rev-vdW-DF2 run on the reaction C2H5* → C2H4* + H* on Si-terminated C49-TiSi2(021) (axes a < c < b) (remark: not checked against measurements) finished: surface reaction energy ΔE, each adsorbate in its own cell = 0.37 eV
rev-vdW-DF2//r2SCAN+rVV10 run on bare (100) face of TiN, reaction MoCl5 → MoCl4* + Cl* at a full inhibitor layer of bis(dimethylamino)dimethylsilane (bound by SiMe2(NMe2)2 → SiC4H12N* + C2H6N*; 1.1 per nm²), 1.78 nm² cell (remark: not checked against measurements; other bonds change too) finished: reaction energy before product desorption, relative to the separated reactants = -3.74 eV
rev-vdW-DF2 run on reaction Mo(CH2CHCH2)Cp(CO)2* + O* → Mo(CH2CHCH2)Cp(CO)* + CO2* on Mo(110) (remark: this method puts whole depositions too far uphill) finished: surface reaction energy ΔE, each adsorbate in its own cell = 1.46 eV
RPBE//rev-vdW-DF2 run on *CH3C(O)C(CH)CH2 → *CH2C(CH)C(CH2)O + *H over Ru(10-11) (remark: not checked against measurements) finished: surface reaction energy ΔE, each adsorbate in its own cell = -0.14 eV